Simulation summary

## rhodium thermal ALD on a Rh(111) substrate with [Rh(hfac)(CO)2] as precursor and CH3CH2I and H2 as first and second co-reactants, doses: 10 Pa for 2 s then 100 Pa for 10 s then 100 Pa for 10 s, with 5 s purges, hfac: hexafluoroacetylacetonate
a mean-field microkinetic model on rev-vdW-DF2 (worse than guessing on published processes) results
remark: this model missed its lab check; the model has no sink for the precursor's carbon, so any that stays limits growth; by-products leave only because the model's crowding weakens their binding; self-limited growth; the outcome rests on a by-product's vapour pressure, which is very unsure
net Rh growth per cycle (400 °C): 3.0 atoms/nm²

## thermal ALD of RhSi on Si-terminated MnP-type RhSi(011) (axes b < a < c) from Rh(acac)3, then SiCl4, then H2, doses: 10 Pa for 2 s then 100 Pa for 10 s then 100 Pa for 10 s, with 5 s purges, acac: acetylacetonate
a mean-field microkinetic model on r2SCAN+rVV10//rev-vdW-DF2 (worse than guessing on published processes) results
remark: this model missed its lab check; growth from the precursor alone may be false; the model has no sink for the precursor's carbon, so any that stays limits growth; self-limited growth, off the film's composition
net Rh growth per cycle (400 °C): 2.0 atoms/nm²
net Si growth per cycle (400 °C): 0.29 atoms/nm²